{"compound": "V2LiO5", "space_group": "Pmn2_1", "method": "r2SCAN+U", "net magnetic moment μ [μB per atom]": 0.0}
{"compound": "Li2CdGeO4", "space_group": "Pmn21", "method": "HSE06", "net magnetic moment μ [μB per atom]": 0.0}
{"compound": "L12 Rh3Ta", "method": "revTPSS", "net magnetic moment μ [μB per atom]": 0.0}
{"compound": "Cu2ZnSiSeS3", "space_group": "P1", "method": "r2SCAN+rVV10", "net magnetic moment μ [μB per atom]": 0.0}
{"compound": "Zr2Mg", "space_group": "R-3m", "method": "rev-vdW-DF2", "net magnetic moment μ [μB per atom]": 0.0}
{"compound": "Mg14ZnBi", "space_group": "P-6m2", "method": "r2SCAN", "net magnetic moment μ [μB per atom]": 0.0}
{"compound": "Tl4SiS4", "space_group": "P2_1/c", "method": "HSE06", "net magnetic moment μ [μB per atom]": 0.0}
{"compound": "AgGaSnS4", "space_group": "I-4", "method": "r2SCAN", "net magnetic moment μ [μB per atom]": 0.0}
{"compound": "Pd4Y", "space_group": "P4/m", "method": "r2SCAN", "net magnetic moment μ [μB per atom]": 0.0}
{"compound": "WTaB", "space_group": "Cmcm", "method": "r2SCAN", "net magnetic moment μ [μB per atom]": 0.0}
{"compound": "Sc5Sb3Te2", "space_group": "Immm", "method": "r2SCAN+rVV10", "net magnetic moment μ [μB per atom]": 0.0}
{"compound": "GaTa", "space_group": "Pnma", "method": "r2SCAN", "net magnetic moment μ [μB per atom]": 0.0}